| formula | case | method | remark | result |
|---|---|---|---|---|
| AlBr₂Cl* dissociation to AlBr₂* + Cl* on the (110) face of Al-terminated D0₂₃ (ZrAl3-type) ZrAl₃ | - | rev-vdW-DF2 | this method missed its lab check | energy barrier for the surface reaction from the adsorbed initial state 0.10 eV; TS energy vs. gas-phase reactant -2.23 eV |
| reaction Rh(hfac)(CO)2* → Rh(CO)2* + hfac* on Rh(211) precovered with 1.1 hfac per nm² | 1.78 nm² cell, hfac: hexafluoroacetylacetonate | rev-vdW-DF2 | this method missed its lab check on clean surfaces' barriers; DFT didn't follow the whole path | energy barrier for the surface reaction from the adsorbed initial state 1.60 eV; TS energy vs. gas-phase reactant -1.75 eV |
| SiFCH₃(ads) → CH₃(ads) + SiF(ads) on mixed-terminated (Si/Ti) Ti₅Si₃(0001) | - | r²SCAN+rVV10//rev-vdW-DF2 | the same calculation in rev-vdW-DF2 missed its lab check; run without spin, with rev-vdW-DF2's change with spin added; the program warned about an electronic state | energy barrier for the surface reaction from the adsorbed initial state 1.60 eV |
| the reaction HCN* → CH* + N* on Si-terminated NbSi2(10-12) precovered with 3.9 Cl per nm² | 1.53 nm² cell | RPBE//rev-vdW-DF2 | the barrier may be far too high, as the path may not begin at the reactant's lowest pose | energy barrier for the surface reaction from the adsorbed initial state 1.12 eV; reverse reaction barrier with respect to separately adsorbed products 1.98 eV; TS energy shift, covered minus clean surface, gas-referenced 0.04 eV |
| reaction HfHCp(NH)* → HfH(Cp)* + NH* on Hf/N-terminated HfN(100) | - | rev-vdW-DF2 | this method missed its lab check | energy barrier for the surface reaction from the adsorbed initial state 2.34 eV |
| Al(CH₃CH(CH₂)CH₃)(Cp)* → Al(Cp)* + CH₃CH(CH₂)CH₃* at the Al-terminated NiAl(100) surface | - | r²SCAN+rVV10//rev-vdW-DF2 | the same calculation in rev-vdW-DF2 missed its lab check; an adsorbate's ring lies on the surface, and has nearly left its metal | energy barrier for the surface reaction from the adsorbed initial state 0.46 eV |
| AlH(CH₃)₂Cl* → Al(CH₃)₂Cl* + H* on Al/Cu-terminated η2-CuAl(001) (axes b < c < a) | - | RPBE//rev-vdW-DF2 | - | energy barrier for the surface reaction from the adsorbed initial state 0.64 eV |
| splitting of adsorbed CH into adsorbed carbon and adsorbed H on Al-terminated Ni₂Al₃(10-11) | - | optB88-vdW//rev-vdW-DF2 | the same calculation in rev-vdW-DF2 missed its lab check | energy barrier for the surface reaction from the adsorbed initial state 1.93 eV |
| the reaction CH3C(O)CHC(CH2)O* → CH2C(O)CHC(CH2)O* + H* on Ir(100) | - | r²SCAN+rVV10//rev-vdW-DF2 | the same calculation in rev-vdW-DF2 missed its lab check | energy barrier for the surface reaction from the adsorbed initial state 0.52 eV |
| the reaction CH3* → CH2* + H* on Ni/Si-terminated NiSi(111) precovered with 5.2 CH3 per nm² | 1.16 nm² cell | r²SCAN+rVV10//rev-vdW-DF2 | the same calculation in rev-vdW-DF2 missed its lab check on clean surfaces' barriers | energy barrier for the surface reaction from the adsorbed initial state 0.81 eV; TS energy shift, covered minus clean surface, gas-referenced 0.53 eV |
| reaction Ru(CH3)Cp(CO)2* → Ru(CH3)Cp(CO)* + CO* on Ru(0001) precovered with 6.3 CH3 per nm² | 1.59 nm² cell | rev-vdW-DF2 | this method missed its lab check on clean surfaces' barriers; the layer rearranges into a higher form than its reference, and a lower one may exist; the search may have missed a lower arrangement of the layer | energy barrier for the surface reaction from the adsorbed initial state 0.32 eV; TS energy shift, covered minus clean surface, gas-referenced 1.73 eV |
| AlH(CH₃)₂* → AlH(CH₃)* + CH₃* over CoAl(110) terminated by Al and Co, Cl precoverage 6.6 nm⁻² | 0.91 nm² cell | r²SCAN+rVV10//rev-vdW-DF2 | the same calculation in rev-vdW-DF2 missed its lab check on clean surfaces' barriers; the barrier may be too high, as the path starts above the reactants' lowest state; the slab's lower magnetic state isn't used; further bonds break past the saddle | energy barrier for the surface reaction from the adsorbed initial state 0.41 eV; TS energy vs. gas-phase reactant -1.85 eV |
| BH₂N(C(CH₃)(NCH₃))(CH₃)* → BHN(C(CH₃)(NCH₃))(CH₃)* + H* on the Co(0001) surface | - | r²SCAN+rVV10//rev-vdW-DF2 | the same calculation in rev-vdW-DF2 missed its lab check; a lower, chelated state may have been missed | energy barrier for the surface reaction from the adsorbed initial state 0.49 eV |
| the reaction RuCp2* → Ru(cyclo[CCHCHCHCH])(Cp)* + H* on Al-terminated RuAl(100) precovered with 2.5 (Cp) per nm² | 1.61 nm² cell | optB88-vdW//rev-vdW-DF2 | the same calculation in rev-vdW-DF2 missed its lab check on clean surfaces' barriers; the saddle has no imaginary mode on a rigid slab; the barrier may be too low, as DFT didn't follow the whole path; DFT didn't follow the whole path | energy barrier for the surface reaction from the adsorbed initial state 1.46 eV; TS energy vs. gas-phase reactant 0.63 eV |
| TaBr₅* → TaBr₄* + Br* over Si-terminated TaSi₂(10-12) in the presence of 3.9 N(CH₃)₂ per nm² | 1.53 nm² cell | rev-vdW-DF2 | this method missed its lab check on clean surfaces' barriers; it may split as it lands; the surface itself rearranges | energy barrier for the surface reaction from the adsorbed initial state 0.65 eV |
| the reaction CoH(PF3)3* → Co(PF3)3* + H* on Co/Si-terminated CoSi2(110) | - | optB88-vdW//rev-vdW-DF2 | the same calculation in rev-vdW-DF2 missed its lab check | energy barrier for the surface reaction from the adsorbed initial state 0.28 eV |